crystal & system & functional & remark & stable charge across the gap of amorphous In2O3 [e] \\
\hline
O vacancy decorated with 2 H atoms near the amorphous HfO2/amorphous In2O3 interface & 5.4 Å into the a-HfO2 from interface 1 & HISS & one site in one model; shallow levels aren't counted; the passivant doesn't stay bonded at the defect; a nearby site is lower; a lower state of another sort isn't counted & 4 \\